First-principles data

Q: What does PBE give for ScInN$_{2}$ (#8) (-2.25% strain applied along the [010] axis)?
A: The calculated band gap is 1.32 eV.

Q: What does PBE give for CdZnO$_{2}$ (#156)?
A: The energy of formation is -1.16 eV/atom.

Q: What does r2SCAN give for MgZnO2 (Pmmn) (+1.2% uniaxial strain along [001])?
A: The mean electron mass is 0.29 m_e.

Task: estimate the PBE result for PdCdSi (#69).
Answer: density of states within about 0.2 eV of the Fermi level 0.335 states/eV per atom